According to HSE06, an Os_Ga center in gallium nitride (μ_tot(q = +1) = 0 μB, μ_tot(q = 0) = 1 μB) (remark: such values missed their lab check) has an energy released on relaxing charge state +1 from the equilibrium geometry of charge state 0 to its own of 0.68 eV, a Huang–Rhys factor S for relaxation in charge state +1 from the geometry of charge state 0 of 22, an effective phonon energy at charge +1, +1/0 configuration coordinate of 26 meV, an energy released on relaxing charge state 0 from the equilibrium geometry of charge state +1 to its own of 0.60 eV, a Huang–Rhys factor S for relaxation in charge state 0 from the geometry of charge state +1 of 19 and an effective phonon energy at charge 0, +1/0 configuration coordinate of 26 meV.
At the DD-r2SCAN level, interstitial Si in zinc-blende SiGe (F-43m) (an ordered alloy, net spin 0 μB at charge +2 and 1 μB at charge +1) (remark: it has rearranged away from the named sites; one charge is never the lowest (negative U); such values missed their lab check) shows an energy released on relaxing charge state +2 from the equilibrium geometry of charge state +1 to its own of 0.91 eV and an energy released on relaxing charge state +1 from the equilibrium geometry of charge state +2 to its own of 0.03 eV.
At the DD-r2SCAN level, a S_O center in monoclinic hafnia (O site in a shell of 3 Hf, mean radius 2.08 Å, charge states +1 and 0 with net moments of 1 μB and 0 μB respectively) (remark: it has rearranged away from the named sites; one charge is never the lowest (negative U); such values missed their lab check) shows an energy released on relaxing charge state +1 from the equilibrium geometry of charge state 0 to its own of 1.08 eV, a Huang–Rhys factor S for relaxation in charge state +1 from the geometry of charge state 0 of 30, an effective phonon energy at charge +1, +1/0 configuration coordinate of 30 meV, an energy released on relaxing charge state 0 from the equilibrium geometry of charge state +1 to its own of 1.50 eV, a Huang–Rhys factor S for relaxation in charge state 0 from the geometry of charge state +1 of 39 and an effective phonon energy at charge 0, +1/0 configuration coordinate of 34 meV.
At the HISS level, Cr on Al's site in alpha-Al2O3 (R-3c) (net spin 1 μB at charge +2 and 2 μB at charge +1) (remark: such values missed their lab check) shows an energy released on relaxing charge state +2 from the equilibrium geometry of charge state +1 to its own of 1.25 eV, a Huang–Rhys factor S for relaxation in charge state +2 from the geometry of charge state +1 of 17, an effective phonon energy at charge +2, +2/+1 configuration coordinate of 66 meV, an energy released on relaxing charge state +1 from the equilibrium geometry of charge state +2 to its own of 1.39 eV, a Huang–Rhys factor S for relaxation in charge state +1 from the geometry of charge state +2 of 20 and an effective phonon energy at charge +1, +2/+1 configuration coordinate of 62 meV.
According to HISS, a vanadium dopant on a Ga site in IGZO (P2/m, No. 10) (ordered cations, spin moment of 1 μB in the +1 charge state and 2 μB in the 0 charge state) (remark: such values missed their lab check) has an energy released on relaxing charge state +1 from the equilibrium geometry of charge state 0 to its own of 1.37 eV, a Huang–Rhys factor S for relaxation in charge state +1 from the geometry of charge state 0 of 34, an effective phonon energy at charge +1, +1/0 configuration coordinate of 36 meV, an energy released on relaxing charge state 0 from the equilibrium geometry of charge state +1 to its own of 1.42 eV, a Huang–Rhys factor S for relaxation in charge state 0 from the geometry of charge state +1 of 39 and an effective phonon energy at charge 0, +1/0 configuration coordinate of 33 meV.
According to HISS, a Cu_Si center in silicon (μ_tot(q = -1) = 0 μB, μ_tot(q = -2) = 1 μB) (remark: the spin is unsure; a lower electronic state was found; such values missed their lab check) has an energy released on relaxing charge state -1 from the equilibrium geometry of charge state -2 to its own of 0.24 eV, a Huang–Rhys factor S for relaxation in charge state -1 from the geometry of charge state -2 of 12, an effective phonon energy at charge -1, -1/-2 configuration coordinate of 20 meV, an energy released on relaxing charge state -2 from the equilibrium geometry of charge state -1 to its own of 0.12 eV, a Huang–Rhys factor S for relaxation in charge state -2 from the geometry of charge state -1 of 9.6 and an effective phonon energy at charge -2, -1/-2 configuration coordinate of 13 meV.
At the r2SCAN level, P on O's site in alpha-quartz SiO2 (P3221) (net spin 1 μB at charge +4 and 0 μB at charge +3, in a metastable form at charge +3) (remark: it has rearranged away from the named sites; one charge is never the lowest (negative U); a lower electronic state was found; an unsure charge correction; such values missed their lab check) shows an energy released on relaxing charge state +4 from the equilibrium geometry of charge state +3 to its own of 1.14 eV, a Huang–Rhys factor S for relaxation in charge state +4 from the geometry of charge state +3 of 26, an effective phonon energy at charge +4, +4/+3 configuration coordinate of 34 meV, an energy released on relaxing charge state +3 from the equilibrium geometry of charge state +4 to its own of 1.09 eV, a Huang–Rhys factor S for relaxation in charge state +3 from the geometry of charge state +4 of 28 and an effective phonon energy at charge +3, +4/+3 configuration coordinate of 30 meV.
At the r2SCAN level, a Mo_Ge center in germanium (μ_tot(q = 0) = 2 μB, μ_tot(q = -1) = 1 μB) (remark: the spin is unsure; one charge would lose its carrier to a band; such values missed their lab check) shows an energy released on relaxing charge state 0 from the equilibrium geometry of charge state -1 to its own of 0.06 eV, a Huang–Rhys factor S for relaxation in charge state 0 from the geometry of charge state -1 of 3.2, an effective phonon energy at charge 0, 0/-1 configuration coordinate of 20 meV, an energy released on relaxing charge state -1 from the equilibrium geometry of charge state 0 to its own of 0.06 eV, a Huang–Rhys factor S for relaxation in charge state -1 from the geometry of charge state 0 of 3.1 and an effective phonon energy at charge -1, 0/-1 configuration coordinate of 20 meV.